DFT results

Ta₃YN₆ (110) (Pmc2₁, #26)
functional: r²SCAN
surface energy: 1.22 J/m2

CaMgAsO₄F (100) (C2/c, #15)
functional: r2SCAN+rVV10
surface energy: 0.75 J/m2

SrLi₃P₂ (201) (C2/m, #12)
functional: r²SCAN
surface energy: 0.66 J/m2

PbSi₂₆C₂₇ (110) (F4̄3m, #216)
functional: r²SCAN
surface energy: 3.05 J/m2

La3Ru (Pnma), (031) surface
functional: r²SCAN
remark: perhaps lowered by a distortion
surface energy: 0.69 J/m2

Al₆Co₅ (101) (Immm, #71)
functional: r²SCAN
surface energy: 2.30 J/m2

InMg₂SbN₄ (110) (Pmn2₁, #31)
functional: r²SCAN
surface energy: 1.42 J/m2

CrCaBa₄Si₈B₄O₂₈ (111) (Fmm2, #42)
functional: r²SCAN
remark: perhaps lowered by a distortion
surface energy: 1.04 J/m2